{"compound": "initially bare ZrN(100), after adsorbing 19.1 S per nm²", "system": "0.84 nm² cell", "method": "r2SCAN+rVV10", "remark": "a rebuilt layer, which a real surface needn't reach; from a provisional projection; the slab may be too thin", "average per-bond S–Zr ICOHP of introduced sulfur (coordinated by 4 Zr, at least one exceeding its height by more than 0.6 Å) [eV]": -2.80, "mean ICOBI per S–Zr bond for added S coordinated to 4 Zr and lying more than 0.6 Å below at least one of them": 0.50}